When cubic TiIr3(111) on hexagonal Sm(0001) is calculated with r2SCAN+rVV10, the work of interfacial separation is 3.98 J/m², the minimum atom–atom distance between film and substrate is 2.67 Å and the CPD is 1.65 eV.